Relaxed structures from a DFT study of a Si vacancy near the interface of Si4O5N2 on Si(001)

They can include metastable forms and reference structures, such as a clean host or a free molecule. Learned potentials proposed many of the starting structures, and made any amorphous part.

A periodic cell (H12N44O108Si307, charge -2), relaxed in HSE06:
471
Lattice="11.5491 11.5491 0 -11.5491 11.5491 0 -0.5436 -0.5228 28.8671" pbc="T T T"
O -0.637 7.267 0.165
O -0.631 18.821 0.162
O -11.161 11.337 0.337
O 0.401 11.326 0.335
O -8.249 11.3 0.352
O 3.302 11.29 0.357
Si -1.24 11.398 0.542
Si 10.295 11.4 0.54
Si -2.253 3.807 0.594
O 5.149 6.014 0.621
Si -6.608 11.236 0.647
Si -2.231 15.352 0.599
O 5.153 17.558 0.628
Si 2.197 3.553 0.673
Si -6.971 7.519 0.689
Si 4.574 7.523 0.688
Si 4.942 11.226 0.657
Si 2.197 15.088 0.688
Si -6.37 14.83 0.844
Si 5.176 14.812 0.855
Si -2.073 7.43 1.017
Si -2.066 18.976 1.014
Si 2.277 7.569 1.063
Si -9.706 11.336 1.149
Si 2.281 19.107 1.062
Si 1.849 11.322 1.159
O -5.974 8.063 1.852
O 5.571 8.06 1.855
Si -1.949 13.303 1.87
Si 9.546 13.306 1.86
Si -1.985 9.558 1.996
Si 9.557 9.556 1.99
Si 1.803 5.506 2.062
Si -6.06 12.997 2.143
Si -6.082 16.776 2.067
Si 5.469 16.762 2.068
Si 1.803 17.045 2.067
Si -2.166 5.494 2.243
Si 5.472 12.982 2.17
Si -9.706 13.365 2.249
Si -2.159 17.042 2.242
Si -6.009 9.649 2.311
Si 5.537 9.643 2.324
Si 1.856 13.345 2.275
Si 1.823 9.402 2.426
Si 1.819 20.955 2.405
Si -3.955 13.248 3.275
Si 7.561 13.216 3.325
Si -0.191 1.842 3.43
Si -4.155 5.568 3.443
Si -3.929 9.63 3.415
Si 7.622 9.629 3.421
Si -4.149 17.132 3.435
Si -0.145 5.54 3.454
Si 3.655 5.551 3.543
Si -0.154 13.34 3.491
Si -0.139 17.069 3.46
Si 3.655 17.075 3.544
Si -0.205 20.979 3.541
Si -0.204 9.429 3.557
Si -7.845 13.259 3.645
Si 3.7 13.218 3.694
Si -7.856 9.542 3.76
Si 3.697 9.535 3.782
Si -4.048 7.582 4.725
Si 7.498 7.591 4.724
Si -4.042 15.172 4.744
Si -0.182 7.476 4.844
Si 11.366 11.432 4.796
Si -3.953 11.468 4.834
Si 7.491 15.162 4.77
Si -0.186 19.018 4.834
Si -0.169 3.681 4.879
Si 3.707 7.492 4.928
Si -0.113 11.369 4.897
Si 7.538 11.419 4.901
Si -7.842 15.215 4.935
Si -0.154 15.212 4.898
Si 3.703 19.037 4.896
Si 3.705 15.195 4.95
Si -7.9 11.431 5.064
Si 3.653 11.39 5.133
Si -2.136 19.068 6.147
Si -2.133 3.687 6.183
Si 1.748 3.667 6.25
Si -5.906 7.525 6.205
Si -2.139 7.518 6.151
Si 1.733 7.512 6.231
Si 5.663 7.545 6.225
Si -5.883 11.411 6.234
Si -2.061 11.427 6.213
Si 9.481 11.432 6.202
Si -5.889 15.204 6.221
Si -2.129 15.232 6.18
Si 1.743 19.049 6.208
Si -9.876 11.417 6.263
Si 1.761 15.166 6.279
Si 5.64 15.161 6.258
Si 1.747 11.257 6.433
Si 5.62 11.274 6.369
Si -2.098 9.469 7.521
Si 9.464 9.474 7.51
Si -5.919 17.154 7.547
Si 1.721 21.005 7.54
Si 1.728 1.768 7.614
Si -2.117 5.621 7.557
Si 1.783 5.605 7.588
Si -5.924 9.465 7.559
Si 5.608 13.24 7.634
Si -5.923 13.308 7.597
Si -2.088 13.329 7.589
Si 9.453 13.33 7.585
Si 1.754 17.135 7.595
Si 5.649 17.137 7.57
Si -2.132 17.169 7.55
Si 1.751 13.247 7.657
Si 1.878 9.269 7.807
Si 5.497 9.317 7.784
Si -0.172 5.656 8.926
Si 3.715 5.917 8.916
Si -7.892 9.498 8.874
Si -4.005 9.489 8.914
Si -0.185 9.461 8.902
Si 7.56 9.478 8.89
Si -4.014 13.316 8.948
Si -7.869 13.369 8.922
Si 3.702 17.123 8.935
Si -4.027 17.2 8.939
Si -0.193 17.174 8.929
Si -0.179 21.036 8.902
Si -0.181 1.789 8.961
Si -4.01 5.625 8.955
Si 3.683 13.119 8.991
Si -0.177 13.307 8.975
Si 7.535 13.29 8.958
Si 3.719 8.667 9.579
Si 3.681 3.836 10.169
Si -7.889 7.579 10.245
Si -0.172 -0.153 10.307
Si -4.025 3.677 10.275
Si -0.165 3.719 10.283
Si -4.02 7.585 10.282
Si -0.172 7.604 10.3
Si 7.538 7.606 10.281
Si 3.668 11.098 10.315
Si -7.887 11.418 10.265
Si -4.021 11.397 10.319
Si -0.158 11.366 10.321
Si 7.517 11.37 10.324
Si 3.687 15.13 10.264
Si -0.172 15.24 10.293
Si -4.035 15.255 10.262
Si -0.169 19.139 10.266
Si 5.444 7.887 11.348
Si 1.899 7.744 11.431
Si -2.104 3.661 11.604
Si 1.8 3.742 11.592
Si -2.093 7.617 11.625
Si -5.972 7.679 11.599
Si -5.987 11.428 11.648
Si -2.119 15.211 11.602
Si 1.773 15.212 11.634
Si 5.599 15.241 11.626
Si -5.985 15.317 11.574
Si 1.749 19.126 11.643
Si -2.082 19.171 11.616
Si -9.779 11.415 11.67
Si -2.087 11.403 11.676
Si 1.782 11.386 11.703
Si 5.555 11.41 11.674
Si 9.455 11.405 11.673
Si 5.447 5.871 12.651
Si -2.071 5.631 12.831
Si -6.017 5.711 12.828
Si 1.789 5.752 12.809
Si -2.087 17.186 12.823
Si 1.75 17.154 12.945
Si -2.102 1.779 13.038
Si 1.755 1.819 13.013
Si -2.112 13.33 13.038
Si 5.57 13.327 13.014
Si -5.998 13.378 12.969
Si -9.746 9.491 13.059
Si -2.104 9.508 13.071
Si 1.776 9.468 13.063
Si 5.638 9.54 13.086
Si 9.449 9.51 13.066
Si -5.939 9.555 13.092
Si 1.742 13.317 13.054
Si -4.119 17.413 13.911
Si -4.039 5.792 14.021
Si -0.163 5.506 14.164
Si 3.685 5.75 14.215
Si -0.227 17.015 14.227
Si -4.086 13.33 14.346
Si 3.69 17.24 14.291
Si -0.171 1.75 14.405
Si -0.158 9.446 14.398
Si -0.192 13.281 14.426
Si 7.488 13.296 14.371
Si -7.878 13.407 14.398
Si 3.673 13.383 14.425
Si -0.15 20.997 14.381
Si -7.84 9.484 14.506
Si 3.712 9.488 14.481
Si -4.001 9.651 14.496
Si 7.557 9.653 14.505
Si -4.256 15.496 15.198
Si -4.227 3.883 15.27
Si -0.124 7.386 15.508
Si 7.524 7.563 15.539
Si -0.124 18.938 15.51
Si -4.021 7.566 15.565
Si 3.599 3.878 15.665
Si 3.601 15.378 15.731
Si -0.253 3.674 15.769
Si -7.809 7.491 15.85
Si 3.741 7.509 15.826
Si -0.2 11.343 15.802
Si -11.738 11.354 15.781
Si -7.824 11.487 15.779
Si 3.732 11.463 15.793
Si -0.282 15.192 15.804
Si -3.944 11.577 16.025
Si 7.621 11.56 16.047
Si -2.479 3.89 16.716
Si -2.062 7.097 16.747
Si -2.512 15.458 16.678
Si -5.945 16.039 16.741
Si -2.074 18.648 16.739
Si 5.616 16.013 16.78
Si -5.763 6.814 16.927
Si 5.781 6.832 16.911
Si 1.701 6.904 16.889
Si 1.69 18.443 16.899
Si 1.704 4.407 17.019
Si -9.807 11.771 16.992
Si 1.744 11.762 16.997
H -9.825 13.27 17.003
H 1.728 13.262 17.007
Si 1.689 15.94 17.04
Si -5.988 11.537 17.276
Si 5.57 11.535 17.293
N -2.263 5.45 17.402
N -2.267 17 17.394
Si -1.886 11.547 17.461
Si 9.672 11.541 17.456
O -3.288 14.335 17.68
O -3.247 2.786 17.75
O 1.397 7.852 18.21
O -6.199 10.147 18.188
O 5.36 10.146 18.206
O 1.387 19.4 18.211
O -5.532 15.52 18.285
O 6.039 15.518 18.327
N -1.797 7.661 18.389
O -2.097 10.264 18.439
O 9.474 10.259 18.436
N -5.925 12.923 18.391
N 5.641 12.921 18.413
N -1.806 19.208 18.382
O -1.314 1.134 18.531
O 1.983 3.736 18.51
O -5.258 6.996 18.488
O 6.3 7.005 18.471
O -1.34 12.693 18.542
Si -4.669 14.17 18.541
O 1.972 15.287 18.533
Si 6.903 14.167 18.578
Si -1.858 6.039 18.931
Si -1.86 17.585 18.924
Si -9.709 11.524 19.326
Si 1.841 11.523 19.33
Si -2.171 8.966 19.395
Si -2.168 20.513 19.393
O -0.43 5.483 19.456
Si -7.126 9.973 19.531
Si 4.425 9.973 19.542
O -0.43 17.035 19.452
O -8.132 8.696 19.55
O 3.419 8.697 19.561
N -7.997 11.475 19.593
N 3.555 11.475 19.602
Si 1.813 8.395 19.663
Si 1.812 19.945 19.662
Si -7.021 12.902 19.758
Si 4.534 12.899 19.774
N 1.043 1.516 19.924
Si -4.411 7.089 19.867
N 1.039 13.061 19.928
Si -4.411 18.642 19.855
Si -0.679 1.337 20.026
Si 1.918 3.07 19.99
N -3.752 8.691 20.006
N 7.799 8.695 20.005
N -10.358 10.013 20.025
N 1.189 10.012 20.027
Si -0.684 12.887 20.029
O -4.138 13.867 20.035
Si 1.914 14.614 20.008
N -3.064 5.956 20.119
O 7.41 13.87 20.079
N -3.066 17.505 20.113
N -8.076 14.097 20.549
N 3.471 14.093 20.563
O 1.354 7.132 20.664
O -1.175 9.051 20.728
O 1.356 18.679 20.663
O -1.171 20.597 20.726
Si 0.441 5.735 20.802
O -6.142 9.737 20.791
O 5.408 9.735 20.804
O -3.995 11.262 20.819
O 7.555 11.262 20.833
Si 0.439 17.284 20.801
O -1.397 2.498 20.909
O 1.323 4.327 20.937
H -5.407 6.864 20.919
H 6.139 6.867 20.904
O -0.925 11.559 20.908
O 10.627 11.558 20.905
O -1.392 14.053 20.914
O 1.316 15.874 20.951
Si -4.543 9.76 21.064
Si 7.009 9.758 21.069
Si -0.092 10.205 21.158
Si -4.505 12.763 21.186
Si 7.041 12.757 21.217
Si -0.091 21.753 21.157
N -6.183 12.746 21.3
N 5.362 12.74 21.322
Si -2.532 5.67 21.721
Si -2.535 17.223 21.716
N -0.797 5.898 22.027
Si -7.67 13.175 22.045
N -0.8 17.451 22.024
H -8.643 12.08 22.061
H 2.897 12.078 22.072
Si 3.873 13.17 22.059
O -2.903 4.175 22.209
O -2.905 15.728 22.207
Si -2.299 2.683 22.264
Si -2.301 14.237 22.264
O -3.58 13.247 22.417
O 7.974 13.239 22.443
O -3.461 6.701 22.557
O -4.261 9.268 22.596
O 7.294 9.267 22.6
O -3.466 18.251 22.554
O -11.001 10.359 22.653
O 0.548 10.358 22.655
Si -4.335 7.818 23.317
Si 7.213 7.818 23.319
O -5.919 7.422 23.379
O 5.628 7.427 23.38
O -1.407 2.439 23.581
O -7.585 13.582 23.625
O 3.956 13.582 23.638
O -1.421 13.99 23.589
H 1.26 4.753 23.724
Si -0.599 6.17 23.721
H 1.257 16.297 23.719
Si -0.598 17.72 23.718
O -0.76 7.749 24.09
Si -10.544 10.883 24.146
Si 1.002 10.881 24.149
O -0.756 19.299 24.088
N 0.841 5.455 24.316
O -8.32 8.073 24.35
H -4.475 15.929 24.348
N 0.842 17.002 24.312
H -4.483 4.382 24.35
O -1.918 5.545 24.449
O 3.226 8.072 24.354
O -9.046 11.499 24.352
O 2.5 11.495 24.361
O -1.916 17.096 24.446
O 0.033 0.536 24.603
O 0.03 12.085 24.597
Si -6.84 7.5 24.707
Si 4.708 7.503 24.709
Si -1.074 1.651 24.949
N -3.732 7.751 24.922
Si -7.962 12.589 24.901
Si 3.583 12.585 24.912
N -3.732 19.3 24.923
Si -1.074 13.201 24.953
N 0.88 9.479 25.123
N 0.883 21.029 25.119
N -4.44 4.949 25.183
N -4.436 16.499 25.18
Si -3.173 6.093 25.319
Si -3.17 17.643 25.317
O -6.938 6.016 25.39
O 4.615 6.019 25.39
Si -0.641 8.75 25.365
O -6.648 11.799 25.424
O 4.9 11.799 25.431
Si -0.638 20.3 25.363
Si -9.356 8.485 25.548
O -1.764 9.9 25.483
O 9.786 9.899 25.48
Si 2.191 8.486 25.553
O 9.209 12.449 25.622
O -2.337 12.451 25.634
N -6.18 8.607 25.844
N 5.368 8.61 25.846
O -0.544 2.753 25.994
Si 1.336 5.532 25.971
O -0.53 14.298 25.995
Si 1.338 17.079 25.966
Si -4.5 8.825 26.051
Si 7.048 8.825 26.052
N -4.284 10.546 26.051
N 7.264 10.546 26.052
O -8.499 13.512 26.115
O 3.045 13.505 26.128
Si -5.81 5.136 26.191
O 1.799 7.06 26.218
Si -5.805 16.686 26.187
O 1.802 18.607 26.211
Si -2.654 11.004 26.288
Si 8.894 11.004 26.282
O 2.474 4.463 26.394
O 2.47 16.005 26.398
O -0.649 7.898 26.732
O -8.599 9.352 26.666
O 2.95 9.356 26.669
Si -5.64 11.453 26.668
Si 5.91 11.452 26.673
O -0.643 19.448 26.73
N -6.445 15.22 26.815
N 5.096 15.22 26.823
N -2.678 6.163 26.939
N -2.672 17.715 26.937
N -0.01 5.232 27.008
Si -8.143 14.835 27.021
Si 3.401 14.83 27.03
N -0.005 16.781 27.007
Si -7.108 9.081 27.198
Si 4.44 9.085 27.201
O -5.098 12.835 27.312
O 6.455 12.836 27.314
Si -0.408 3.592 27.363
O -5.244 6.021 27.438
Si -1.089 6.498 27.432
Si -0.4 15.142 27.364
O -5.238 17.566 27.437
Si -1.084 18.048 27.429
O -4.098 8.37 27.561
O 7.453 8.369 27.562
N -6.467 10.521 27.896
N 5.084 10.523 27.902
O -2.329 11.003 27.878
O 9.218 11.006 27.872
Si -3.913 6.789 27.958
Si -5.481 14.287 27.958
Si 6.062 14.285 27.96
Si -3.908 18.337 27.958
O 0.713 2.834 28.226
O -7.193 7.872 28.247
O 4.359 7.875 28.247
O 0.707 14.378 28.244
O -1.682 3.554 28.322
O -1.682 15.118 28.311
O -4.13 3.407 28.518
O -4.118 14.929 28.535
H 1.216 7.276 28.57
H 1.228 18.8 28.565
N -8.365 14.531 28.731
N 3.181 14.521 28.741
